Relaxed structures from a DFT study of an ordered monolayer of the thiol C6HF5S (R-SH → RS* + H*, R = pentafluorophenyl, H* on a surface anion) on bare monoclinic ZrO2(-111)

They can include metastable forms, forms that only their symmetry keeps from distorting, and reference structures, such as a clean host or a free molecule. Many lattices were held, and may come from another functional. Learned potentials proposed many of the starting structures, and made any amorphous part.

A slab (18 C, 15 F, 3 H, 48 O, 3 S and 24 Zr atoms), relaxed in rev-vdW-DF2 with the first 24 atoms held:
111
Lattice="-4.9808 11.1149 0 -6.3199 -3.705 0 0 0 36" pbc="T T F"
O -3.968 3.232 1
O -9.618 6.937 1
O -1.288 0.442 1.446
O -6.939 4.147 1.446
O -7.534 0.532 1.537
O -6.865 7.942 1.537
O -3.738 0.659 1.926
Zr -2.443 2.347 1.899
O -9.388 4.364 1.926
Zr -8.093 6.052 1.899
O -4.52 -1.678 2.142
O -3.85 5.732 2.142
Zr -2.488 -1.106 2.155
Zr -8.139 2.599 2.155
Zr -5.731 -3.352 2.428
Zr -5.663 0.128 2.431
Zr -5.062 4.058 2.428
Zr -4.994 7.538 2.431
O -6.094 2.143 2.948
O -5.424 9.553 2.948
O -6.882 -1.448 3.149
O -6.212 5.962 3.149
O -3.377 3.098 3.498
O -9.028 6.803 3.498
O -8.207 2.96 4.132
O -2.55 -0.734 4.154
O -5.26 0.205 4.526
O -4.614 7.621 4.532
O -5.41 4.01 4.749
O -6.064 -3.381 4.757
Zr -6.418 2.068 5.049
Zr -5.765 9.488 5.082
O -7.714 0.456 5.215
O -7.056 7.878 5.231
Zr -6.585 -1.384 5.321
Zr -5.927 6.005 5.342
Zr -3.364 3.572 5.509
Zr -9.012 7.284 5.512
O -2.207 1.732 5.623
O -7.885 5.426 5.603
Zr -3.49 0.153 5.809
Zr -9.19 3.85 5.76
O -4.535 -1.8 6.133
O -3.845 5.563 6.093
O -4.661 1.976 6.307
O -10.317 5.703 6.343
O -7.482 2.888 6.616
O -1.763 -0.773 6.684
O -6.565 -0.89 7.417
O -5.866 6.496 7.364
O -2.973 3.609 7.711
O -8.69 7.354 7.67
O -9.555 3.745 7.871
O -3.784 0.126 7.963
O -5.47 3.888 8.238
Zr -4.826 -1.918 8.277
Zr -4.157 5.477 8.278
Zr -4.314 2.107 8.508
Zr -9.904 5.761 8.506
O -6.073 -3.52 8.552
Zr -7.456 3.331 8.569
Zr -1.742 -0.472 8.755
O -6.222 1.513 8.823
O -5.551 8.89 8.832
Zr -7.552 -0.014 8.968
O -7.89 5.269 9.013
Zr -6.948 7.297 8.959
O -8.654 1.796 9.337
O -8.017 9.158 9.319
O -2.31 1.725 9.452
O -5.894 -1.026 9.924
O -5.285 6.307 9.879
H -2.154 1.422 10.41
H -5.753 -1.315 10.848
S -4.606 3.431 10.773
H -5.095 6.086 10.811
F -3.778 8.396 10.824
S -8.468 7.178 11.102
S -0.946 0.026 11.351
F -7.975 0.179 11.487
C -9.079 4.576 11.748
C -8.215 5.654 11.923
F -3.873 -0.743 11.981
C -3.707 2.823 12.151
F -3.603 6.122 12.339
C -2.377 3.142 12.412
C -9.027 3.419 12.513
C -1.592 -0.931 12.669
C -2.948 -1.217 12.865
F -5.632 1.675 12.924
C -7.213 5.473 12.885
C -4.346 2.038 13.12
F -6.285 6.444 13.076
C -8.054 3.3 13.503
F -10.685 6.202 13.538
C -1.704 2.743 13.559
C -5.697 9.681 13.646
F -6.738 -0.633 13.747
C -7.128 4.328 13.674
C -3.408 -1.973 13.939
F -4.716 -2.27 14.06
C -3.709 1.62 14.283
F -8.011 2.195 14.27
C -2.378 1.973 14.505
F -6.148 4.205 14.591
C -6.132 8.938 14.738
C -7.488 8.661 14.885
F -4.36 0.861 15.186
F -1.74 1.55 15.611
F -5.242 8.452 15.629
F -7.921 7.9 15.91

A slab (18 C, 15 F, 3 H, 48 O, 3 S and 24 Zr atoms), relaxed in rev-vdW-DF2 with the first 24 atoms held:
111
Lattice="-4.9808 11.1149 0 -6.3199 -3.705 0 0 0 36" pbc="T T F"
O -3.968 3.232 1
O -9.618 6.937 1
O -1.288 0.442 1.446
O -6.939 4.147 1.446
O -7.534 0.532 1.537
O -6.865 7.942 1.537
O -3.738 0.659 1.926
Zr -2.443 2.347 1.899
O -9.388 4.364 1.926
Zr -8.093 6.052 1.899
O -4.52 -1.678 2.142
O -3.85 5.732 2.142
Zr -2.488 -1.106 2.155
Zr -8.139 2.599 2.155
Zr -5.731 -3.352 2.428
Zr -5.663 0.128 2.431
Zr -5.062 4.058 2.428
Zr -4.994 7.538 2.431
O -6.094 2.143 2.948
O -5.424 9.553 2.948
O -6.882 -1.448 3.149
O -6.212 5.962 3.149
O -3.377 3.098 3.498
O -9.028 6.803 3.498
O -8.206 2.961 4.134
O -2.551 -0.735 4.154
O -5.26 0.204 4.525
O -4.612 7.622 4.531
O -5.41 4.01 4.748
O -6.062 -3.383 4.755
Zr -6.419 2.067 5.053
Zr -5.765 9.489 5.081
O -7.716 0.458 5.214
O -7.055 7.879 5.234
Zr -6.585 -1.387 5.313
Zr -5.926 6.006 5.342
Zr -3.367 3.571 5.508
Zr -9.01 7.283 5.513
O -2.208 1.733 5.619
O -7.883 5.427 5.603
Zr -3.492 0.155 5.811
Zr -9.187 3.849 5.761
O -4.532 -1.804 6.136
O -3.845 5.565 6.092
O -4.662 1.975 6.309
O -10.315 5.7 6.343
O -7.478 2.89 6.624
O -1.761 -0.765 6.679
O -6.559 -0.884 7.395
O -5.868 6.49 7.364
O -2.983 3.611 7.703
O -8.691 7.351 7.674
O -9.55 3.743 7.875
O -3.785 0.125 7.966
Zr -4.828 -1.918 8.281
O -5.466 3.888 8.251
Zr -4.157 5.479 8.276
O -6.072 -3.523 8.549
Zr -4.314 2.105 8.525
Zr -9.907 5.756 8.504
Zr -7.453 3.329 8.583
Zr -1.743 -0.466 8.747
O -6.221 1.507 8.808
O -5.556 8.887 8.808
Zr -7.556 -0.017 8.932
O -7.895 5.267 9.037
Zr -6.949 7.293 8.961
O -8.652 1.785 9.349
O -8.017 9.159 9.318
O -2.301 1.743 9.439
O -5.961 -1.05 9.91
O -5.277 6.317 9.878
H -2.044 1.433 10.374
S -4.65 3.429 10.783
H -5.119 6.027 10.796
F -3.805 8.445 10.821
H -5.864 -1.3 10.853
S -8.454 7.221 11.117
F -3.836 -0.013 11.259
S -0.846 -0.019 11.318
F -1.798 3.876 11.816
C -9.164 4.647 11.808
C -8.286 5.714 11.992
C -3.31 -0.705 12.317
C -3.911 2.844 12.267
F -3.735 6.213 12.403
C -1.926 -0.757 12.473
C -9.164 3.508 12.601
C -2.623 3.196 12.682
F -5.513 -1.394 12.829
F -5.925 1.706 12.819
C -7.328 5.542 13.002
C -4.194 -1.37 13.146
C -4.682 2.109 13.177
F -6.391 6.499 13.205
C -8.239 3.402 13.638
C -6.449 9.645 13.591
C -7.301 4.418 13.823
F -5.117 9.525 13.814
C -2.15 2.913 13.962
C -3.716 -2.069 14.25
F -7.272 -0.363 14.385
C -4.223 1.775 14.446
F -8.245 2.322 14.437
C -7.32 9.016 14.479
C -2.954 2.19 14.843
F -6.368 4.298 14.788
F -9.542 8.376 15.056
F -4.991 1.064 15.294
F -6.838 8.327 15.533
F -2.498 1.893 16.073

A slab (18 C, 15 F, 3 H, 48 O, 3 S and 24 Zr atoms), relaxed in rev-vdW-DF2 with the first 24 atoms held:
111
Lattice="-4.9808 11.1149 0 -6.3199 -3.705 0 0 0 36" pbc="T T F"
O -3.968 3.232 1
O -9.618 6.937 1
O -1.288 0.442 1.446
O -6.939 4.147 1.446
O -7.534 0.532 1.537
O -6.865 7.942 1.537
O -3.738 0.659 1.926
Zr -2.443 2.347 1.899
O -9.388 4.364 1.926
Zr -8.093 6.052 1.899
O -4.52 -1.678 2.142
O -3.85 5.732 2.142
Zr -2.488 -1.106 2.155
Zr -8.139 2.599 2.155
Zr -5.731 -3.352 2.428
Zr -5.663 0.128 2.431
Zr -5.062 4.058 2.428
Zr -4.994 7.538 2.431
O -6.094 2.143 2.948
O -5.424 9.553 2.948
O -6.882 -1.448 3.149
O -6.212 5.962 3.149
O -3.377 3.098 3.498
O -9.028 6.803 3.498
O -2.55 -0.737 4.138
O -8.204 2.972 4.149
O -5.279 0.212 4.532
O -4.591 7.623 4.526
O -6.078 -3.4 4.751
O -5.398 4.027 4.751
Zr -6.432 2.075 5.074
Zr -5.754 9.483 5.058
O -7.725 0.467 5.229
O -7.054 7.871 5.184
Zr -6.596 -1.401 5.347
Zr -5.919 6.026 5.302
Zr -3.362 3.578 5.512
Zr -9.015 7.289 5.508
O -2.231 1.719 5.615
O -7.856 5.443 5.642
Zr -3.532 0.14 5.772
Zr -9.148 3.857 5.805
O -4.523 -1.834 6.093
O -3.87 5.601 6.128
O -4.668 1.999 6.335
O -10.31 5.684 6.327
O -1.823 -0.839 6.647
O -7.423 2.933 6.662
O -6.554 -0.919 7.375
O -5.847 6.62 7.369
O -3.047 3.649 7.672
O -8.625 7.343 7.687
O -3.898 0.054 7.878
O -9.458 3.823 7.95
O -6.133 -3.524 8.214
Zr -4.843 -1.922 8.283
Zr -4.165 5.498 8.28
Zr -4.27 2.058 8.497
O -5.412 3.891 8.537
Zr -9.94 5.83 8.494
Zr -1.782 -0.341 8.613
Zr -7.403 3.231 8.715
O -6.238 1.472 8.785
Zr -6.86 7.413 8.914
Zr -7.637 -0.116 8.977
O -5.468 8.96 9.02
O -2.267 1.585 9.075
O -8.695 1.755 9.304
O -7.87 5.387 9.269
O -7.954 9.209 9.275
O -5.967 -1.093 9.888
O -5.329 6.322 9.924
H -7.686 5.172 10.242
H -5.451 5.779 10.738
H -5.739 -1.262 10.822
F -4.571 1.152 10.78
S -9.342 7.455 10.799
F -1.072 -0.328 11.023
S -2.876 3.651 11.131
F -9.591 3.9 11.135
S -6.592 3.682 11.338
C -3.886 1.22 11.978
C -5.316 10.214 12.047
C -10.251 6.684 12.085
C -2.98 2.257 12.19
C -9.162 3.252 12.263
C -7.79 3.149 12.497
F -5.088 -0.727 12.659
F -5.123 6.518 12.825
C -4.195 0.259 12.925
F -7.329 9.235 12.854
C -6.023 9.528 13.026
C -3.799 6.438 13.124
C -9.612 6.244 13.256
C -2.306 2.216 13.42
F -8.272 6.366 13.375
F -7.689 -0.557 13.705
C -7.423 2.557 13.714
F -6.112 2.42 14.027
C -3.556 0.289 14.161
C -5.36 9.112 14.18
C -10.31 5.644 14.301
C -3.4 5.836 14.315
C -2.585 1.261 14.397
C -8.361 2.069 14.62
F -3.821 -0.651 15.084
F -6.025 8.448 15.141
F -4.318 5.328 15.16
F -9.657 5.223 15.4
F -1.915 1.265 15.566
F -7.962 1.501 15.775

A slab (48 O and 24 Zr atoms), relaxed in rev-vdW-DF2 with the first 24 atoms held:
72
Lattice="-4.9808 11.1149 0 -6.3199 -3.705 0 0 0 36" pbc="T T F"
O -3.968 3.232 1
O -9.618 6.937 1
O -1.288 0.442 1.446
O -6.939 4.147 1.446
O -7.534 0.532 1.537
O -6.865 7.942 1.537
O -3.738 0.659 1.926
Zr -2.443 2.347 1.899
O -9.388 4.364 1.926
Zr -8.093 6.052 1.899
O -4.52 -1.678 2.142
O -3.85 5.732 2.142
Zr -2.488 -1.106 2.155
Zr -8.139 2.599 2.155
Zr -5.731 -3.352 2.428
Zr -5.663 0.128 2.431
Zr -5.062 4.058 2.428
Zr -4.994 7.538 2.431
O -6.094 2.143 2.948
O -5.424 9.553 2.948
O -6.882 -1.448 3.149
O -6.212 5.962 3.149
O -3.377 3.098 3.498
O -9.028 6.803 3.498
O -2.548 -0.745 4.15
O -8.198 2.961 4.15
O -5.274 0.217 4.521
O -4.604 7.628 4.521
O -6.081 -3.404 4.752
O -5.412 4.006 4.752
Zr -6.432 2.069 5.061
Zr -5.763 9.479 5.061
O -7.725 0.471 5.21
O -7.056 7.88 5.21
Zr -6.595 -1.409 5.307
Zr -5.926 6 5.307
Zr -3.36 3.603 5.536
Zr -9.011 7.308 5.536
O -2.231 1.72 5.628
O -7.881 5.425 5.629
Zr -3.523 0.122 5.783
Zr -9.173 3.827 5.782
O -4.545 -1.815 6.093
O -3.875 5.596 6.092
O -4.681 1.974 6.325
O -10.331 5.679 6.325
O -1.759 -0.775 6.7
O -7.409 2.93 6.699
O -6.577 -0.892 7.34
O -5.907 6.518 7.34
O -3.067 3.643 7.686
O -8.717 7.348 7.687
O -3.861 0.048 7.894
O -9.511 3.753 7.893
Zr -4.892 -1.864 8.413
Zr -4.292 2.066 8.414
Zr -4.222 5.546 8.413
Zr -9.942 5.77 8.415
O -6.11 -3.538 8.684
Zr -1.82 -0.408 8.694
Zr -7.47 3.298 8.693
O -5.44 3.873 8.684
O -6.213 1.535 8.945
O -5.543 8.945 8.947
Zr -7.516 -0.156 8.956
Zr -6.846 7.254 8.957
O -2.425 1.66 9.325
O -8.074 5.365 9.324
O -8.669 1.745 9.413
O -8 9.155 9.413
O -5.986 -1.049 9.858
O -5.316 6.36 9.859

A slab (6 C, 5 F, 1 H, 24 O, 1 S and 12 Zr atoms), relaxed in rev-vdW-DF2 with the first 12 atoms held:
49
Lattice="6.3199 3.705 0 -5.6504 3.705 0 0 0 36" pbc="T T F"
O -3.968 3.232 1
O 5.032 4.147 1.446
O -1.214 4.237 1.537
Zr -2.443 2.347 1.899
O 2.582 4.364 1.926
O 1.8 2.027 2.142
Zr 3.832 2.599 2.155
Zr 0.589 0.353 2.428
Zr 0.657 3.833 2.431
O 0.226 5.848 2.948
O -0.562 2.257 3.149
O -3.377 3.098 3.498
O 3.765 2.959 4.148
O 1.049 3.914 4.527
O 0.243 0.311 4.751
Zr -0.103 5.774 5.062
O -1.401 4.17 5.228
Zr -0.278 2.31 5.332
Zr -3.368 3.573 5.51
O -2.227 1.722 5.604
Zr 2.797 3.854 5.788
O 1.786 1.874 6.106
O 1.652 5.694 6.323
O 4.551 2.929 6.664
O -0.238 2.795 7.383
O -3.025 3.644 7.676
O 2.444 3.742 7.898
Zr 1.498 1.782 8.274
Zr 2.065 5.75 8.526
O 0.248 0.169 8.588
Zr 4.559 3.271 8.647
O 0.128 5.157 8.889
Zr -1.303 3.587 8.97
O -2.189 1.55 9.081
O -2.349 5.463 9.35
O 0.394 2.66 9.955
H 0.253 2.017 10.68
S -3.344 2.859 10.92
F -0.072 6.691 11.298
C -4.289 4.008 11.864
C -0.033 0.216 12.008
C 1.992 1.309 12.617
F -2.317 5.16 12.55
C -0.76 1.026 12.878
F 4.237 4.547 13.038
C 1.283 2.168 13.455
C -0.098 2.022 13.596
F 1.92 3.134 14.144
F -0.787 2.83 14.423

A slab (6 C, 5 F, 1 H, 24 O, 1 S and 12 Zr atoms), relaxed in rev-vdW-DF2 with the first 12 atoms held:
49
Lattice="6.3199 3.705 0 -5.6504 3.705 0 0 0 36" pbc="T T F"
O -3.968 3.232 1
O 5.032 4.147 1.446
O -1.214 4.237 1.537
Zr -2.443 2.347 1.899
O 2.582 4.364 1.926
O 1.8 2.027 2.142
Zr 3.832 2.599 2.155
Zr 0.589 0.353 2.428
Zr 0.657 3.833 2.431
O 0.226 5.848 2.948
O -0.562 2.257 3.149
O -3.377 3.098 3.498
O 3.765 2.958 4.147
O 1.049 3.914 4.528
O 0.243 0.312 4.751
Zr -0.103 5.774 5.061
O -1.4 4.169 5.226
Zr -0.278 2.311 5.334
Zr -3.368 3.574 5.51
O -2.227 1.722 5.605
Zr 2.797 3.854 5.788
O 1.786 1.875 6.106
O 1.652 5.694 6.322
O 4.549 2.927 6.663
O -0.236 2.797 7.385
O -3.023 3.647 7.676
O 2.443 3.741 7.897
Zr 1.498 1.782 8.276
Zr 2.063 5.75 8.521
O 0.247 0.169 8.577
Zr 4.558 3.272 8.646
O 0.126 5.158 8.888
Zr -1.303 3.587 8.972
O -2.189 1.552 9.07
O -2.349 5.462 9.355
O 0.394 2.659 9.959
H 0.27 2.034 10.702
S -3.351 2.838 10.91
F -0.097 6.748 11.264
C -4.283 3.972 11.885
C -0.031 0.22 12.015
C 2.026 1.203 12.699
F -2.276 5.003 12.653
C -0.735 1.009 12.922
F 4.255 4.57 13.067
C 1.345 2.03 13.589
C -0.044 1.936 13.703
F 2.018 2.905 14.36
F -0.71 2.717 14.571
